Crystal & Space group & Functional & Fermi-level limit for hole doping, measured upward from the top of the valence band [eV] & n-type Fermi-level limit below E_C [eV] \\
\hline
AcHO & F-43m, No. 216 & the study of doping limits (r2SCAN, against HSE06's band edges) & 3.17 & 0.87 \\
ZrSnO4 & Cmmm, No. 65 & the study of doping limits (r2SCAN, against HSE06's band edges) & 0.88 & -0.54 \\
orthorhombic MgGeN2 & Pna21 & the study of doping limits (r2SCAN, against HSE06's band edges) & 1.15 & 0.73 \\